First-principles data

crystal  space group  method  ΔHf [eV atom⁻¹]
monoclinic Tl2SiTe4  P21/c  r2SCAN+rVV10  -0.23